First-principles data

Lu5Ge3C (P6_3/mcm, hexagonal)
functional: DFT (r2SCAN)
theoretical energy gap: 0.0 eV

YNi2Sn2 (P4/nmm, tetragonal)
functional: DFT (r2SCAN)
theoretical energy gap: 0.0 eV

Ti2O3(SO4) (Pna2_1, orthorhombic)
functional: DD-r2SCANH
theoretical energy gap: 6.9 eV

Mg2Ir5BeB2 (P4/mbm)
functional: DFT-PBE
theoretical energy gap: 0.0 eV

LiSClO3 (P1, triclinic)
functional: hybrid DFT (HSE06)
theoretical energy gap: 6.4 eV

RbNaZn2Sb2 (P-3m1, trigonal)
functional: hybrid DFT (HSE06)
theoretical energy gap: 1.3 eV

CaMgBeN2 (P4/nmm)
functional: DD-RSH-CAM
theoretical energy gap: 2.8 eV

V2O3F3 (Pm, monoclinic)
functional: r2SCAN+U+rVV10
theoretical energy gap: 1.4 eV

Hf2WO6 (Cmmm, orthorhombic)
functional: DFT (r2SCAN)
theoretical energy gap: 0.0 eV

Sr2C3ON4(CO3) (P1, triclinic)
functional: hybrid DFT (HSE06)
theoretical energy gap: 3.8 eV

ordered SrSe0.5S0.5 (R-3m, rhombohedral)
functional: DD-RSH-CAM with spin-orbit coupling
theoretical energy gap: 3.8 eV

CaTm2Se4 (P2/m, monoclinic)
functional: hybrid DFT (HSE06)
remark: 4f levels left out
theoretical energy gap: 1.9 eV